First-principles data

amorphous SiO2 (OSiMe3: 2.1 nm⁻², OH: 2.1 nm⁻²), C atom (in C3H6O2; bonded to 2 H and 2 C) of reacted EtCOOH (turned into C4H9O2 (with CH3 from the slab, on Si)), surface coverage 0.69 nm⁻² by PBEsol ΔSCF on r2SCAN+rVV10 geometries (remark: not checked against measurements; one small patch, and a learned potential made the glass; the surface is metastable, as it has a lower form; other products may be lower) -> core-level C 1s binding-energy shift (relative to C bonded to 2 H and 2 C in gaseous EtCOOH) -1.87 eV
monoclinic HfO2 (P21/c), N on O's site next to a vacancy of O, on the O site with 3 Hf neighbours at a mean 2.08 Å and the O site with 3 Hf neighbours at a mean 2.08 Å, net spin 0 μB at charge +3 and 1 μB at charge +2, in a metastable form at charge +3 by r²SCAN (remark: one charge is never the lowest (negative U)) -> generalised configuration coordinate offset ΔQ between the +3 and +2 charge states 5.33 amu^½ Å, peak atomic displacement for the +3/+2 charge-state pair 0.66 angstrom